Crystal; Space group; Case; Method; Density of states N(E) averaged over approximately E_F ± 0.4 eV [states/eV per atom]
Y2VIr3; R-3m, rhombohedral; -; HSE; 0.436
WRuCu2Al6; C2, monoclinic; Ni(Cu) (14-fold site), substituted fraction x = 1/6; BEEF-vdW; 0.476